DFT results

Q: What does BEEF-vdW give for orthorhombic Mn13Fe3 intermetallic in Amm2, No. 38 (remark: doubtful)?
A: The density of states N(E) averaged over approximately E_F ± 0.4 eV is 1.268 states/eV per atom, the spin polarization near the Fermi level is 0.04 % and the maximum atom-resolved spin moment is 3.107 μB.

Q: What does DFT-PBEsol give for a neutral Ga antisite on the Ag site (Ga_Ag) in tetragonal BaAgGa3 intermetallic in I4mm, No. 107 (calculated in a cell of 25 atoms)?
A: The density of states N(E) averaged over approximately E_F ± 0.4 eV is 0.418 states/eV per atom.

Q: What does HSE12s give for a Ru-on-Ir substitution (Ru_Ir) in monoclinic La5Ir2O12 (lanthanum iridium oxide) in C2/m, No. 12 (substituted fraction x = 1/4)?
A: The density of states N(E) averaged over approximately E_F ± 0.4 eV is 0.001 states/eV per atom, the total spin moment per cell is 1 μB and the maximum atom-resolved spin moment is 1.330 μB.

Task: estimate the r2SCAN+rVV10 result for tetragonal Fe2Pt5Ni3 intermetallic in P4/mmm, No. 123.
Answer: density of states N(E) averaged over approximately E_F ± 0.4 eV 0.900 states/eV per atom, spin polarization near the Fermi level -61.27 % and maximum atom-resolved spin moment 3.298 μB

Q: What does DFT-PBEsol give for a neutral Ni antisite on the La site (Ni_La) in tetragonal La2Ni4AgSi3 (lanthanum nickel silver silicide) in P-4m2, No. 115 (calculated in a cell of 30 atoms)?
A: The density of states N(E) averaged over approximately E_F ± 0.4 eV is 0.606 states/eV per atom.

Q: What does DFT-PBEsol give for Zn substituting for Cu (5-fold site) in Sr2Cu3InSn4 in P-4m2 (1 in 12)?
A: The density of states N(E) averaged over approximately E_F ± 0.4 eV is 0.308 states/eV per atom.

Q: What does DFT-PBEsol give for a neutral C vacancy defect (Vac_C) (next to 4 Hf and 2 Ti) in tetragonal HfTi2C3 (hafnium titanium carbide) in I4/mmm, No. 139 (calculated in a cell of 30 atoms)?
A: The density of states N(E) averaged over approximately E_F ± 0.4 eV is 0.191 states/eV per atom.

Q: What does DFT-PBEsol give for a neutral Rh-on-Ni antisite (site 1 of 3) in CrRh2Ni5 in Pbam (32-atom cell)?
A: The density of states N(E) averaged over approximately E_F ± 0.4 eV is 1.462 states/eV per atom.

Q: What does BEEF-vdW give for an Ag-on-W substitution (Ag_W) (15-fold site) in monoclinic pentatungsten trisilicide in C2/c, No. 15 (substituted fraction x = 1/20)?
A: The density of states N(E) averaged over approximately E_F ± 0.4 eV is 0.557 states/eV per atom.

Q: What does DFT-r2SCAN give for orthorhombic Sc4B7C in Pmm2, No. 25 (dopant pair: middle)?
A: The density of states N(E) averaged over approximately E_F ± 0.4 eV is 0.259 states/eV per atom and the pair interaction energy (negative = attractive) is 0.105 eV.

Task: estimate the optB86b-vdW result for a S-on-Br substitution (S_Br) in monoclinic WOBr2I2 in C2/m, No. 12 (16.7% S doping).
Answer: density of states N(E) averaged over approximately E_F ± 0.4 eV 0.457 states/eV per atom

Q: What does DFT-r2SCAN give for Li substituting for Cr in rock-salt CrN in Fm-3m (1 in 16) (remark: not the ground state)?
A: The density of states N(E) averaged over approximately E_F ± 0.4 eV is 0.486 states/eV per atom, the spin polarization near the Fermi level is 84.74 %, the total spin moment per cell is 42.15 μB and the maximum atom-resolved spin moment is 2.547 μB.

Task: estimate the DFT-r2SCAN result for a Pb-on-Sn substitution (Pb_Sn) in tetragonal YRh2Sn intermetallic in P4/mmm, No. 123 (substituted fraction x = 1/8).
Answer: density of states N(E) averaged over approximately E_F ± 0.4 eV 0.571 states/eV per atom

Task: estimate the DFT-r2SCAN result for a Zr-on-Ti substitution (Zr_Ti) in trigonal Nb3TiC2Ge2 in P3m1, No. 156 (substituted fraction x = 1/4).
Answer: density of states N(E) averaged over approximately E_F ± 0.4 eV 0.441 states/eV per atom

Task: estimate the DFT-PBEsol result for an Al-on-As substitution (Al_As) in tetragonal Pd5CuAs (palladium copper arsenide) in P4/mmm, No. 123 (substituted fraction x = 1/4).
Answer: density of states N(E) averaged over approximately E_F ± 0.4 eV 0.682 states/eV per atom

Q: What does mBEEF give for tetragonal La4Co2PdAuC2 in I4/mmm, No. 139?
A: The density of states N(E) averaged over approximately E_F ± 0.4 eV is 0.514 states/eV per atom.